First-principles data

With r2SCAN and r2SCAN+rVV10, we obtain for hexagonal ordered Ba0.5Sr0.5As in P-62m, No. 189 a highest polar longitudinal frequency of 183 cm-1.